First-principles data

- interstitial H in amorphous InGaZnO4, charge -1, as a hydroxyl whose O is bonded to Ga at 1.90 Å, In at 2.25 Å, with the next O 1.87 Å from H: DFT (r2SCAN) (remark: a learned potential made the glass; this method's wavenumbers just missed their lab check) harmonic O-H stretch wavenumber 3301 cm-1, O-H bond length 0.988 Å, Bader charge of H 0.61 e
- H_i in a-In-Ga-Zn-O (In:Ga:Zn = 3:1:1), +1 charge, hydroxyl H on an O linked to In at 2.13, 2.29, 2.54 Å, next O at 2.03 Å from H: DFT (r2SCAN) (remark: a learned potential made the glass; this method's wavenumbers just missed their lab check) harmonic O-H stretch wavenumber 3440 cm-1, O-H bond length 0.981 Å, Bader charge of H 0.62 e